First-principles data

Ge-O bond breaking by H2O in the water-solvated Ge(OH)3-OGe(OH)3 cluster model of GeO2, A-type (associative) path, +1 explicit H2O, neat water by r²SCAN-D4/SMD//B3LYP-D4 (remark: this method missed its lab check; the change with temperature is unreliable) → common logarithm of the transition-state theory (TST) rate per bond per second in pure water at 80 °C 3.4, common logarithm of the transition-state theory (TST) rate per bond per second in pure water at 160 °C 3.6